{"compound": "amorphous Si36F8O68 representing fluorosilicate glass (SiOF) with 7 at.% F", "system": "one Ar atom", "method": "transition-state theory on PBE0-D3(BJ) on r2SCAN+rVV10 geometries", "remark": "not checked against measurements; the glass is a bond-switching model; uncertain by an order of magnitude or more; a real film may be far more permeable", "log10 of the permeability in mol/(m s Pa) (dilute gas, 200 °C, median over 5 cells)": -22.3, "log10 of the permeability in mol/(m s Pa) (dilute gas, 400 °C, median over 5 cells)": -19.8, "log10 of the permeability in mol/(m s Pa) (dilute gas, 900 °C, median over 5 cells)": -17.3}
{"compound": "amorphous Si4O5N2", "system": "one HF molecule", "method": "transition-state theory on r2SCAN on r2SCAN+rVV10 geometries", "remark": "not checked against measurements; a learned potential made the glass; for the intact gas, which may also react with the glass; uncertain by an order of magnitude or more; a real film may be far more permeable; in some cells the gas reacts beyond the saddle, or one of the path's saddles is unconfirmed, so the barrier may be too low, or the top is approximate, as no saddle converged", "log10 of the permeability in mol/(m s Pa) (dilute gas, 200 °C, median over 5 cells)": -22.2, "log10 of the permeability in mol/(m s Pa) (dilute gas, 400 °C, median over 5 cells)": -20.0, "log10 of the permeability in mol/(m s Pa) (dilute gas, 900 °C, median over 5 cells)": -17.7}